DFT results

Fr₂ThI₆ (P-3m1, #164) by PET-MAD-S 1.6 (machine-learned potential) (remark: without LO-TO splitting) => highest Γ-point phonon frequency 140 cm⁻¹